According to r2SCAN meta-GGA, interstitial O solute at the asymmetric 52.2° Σ75 (3 4̄ 0)/(2 1̄1 10) boundary in fcc Rh (site at rank 52 of 164 in descending stability according to a machine-learned interatomic potential, solute atoms per area 0.92 nm⁻²) (remark: not checked against measurements; the solute changed the boundary's structure) has a segregation energy from its most stable site in bulk Rh (negative if bound) of -0.88 eV.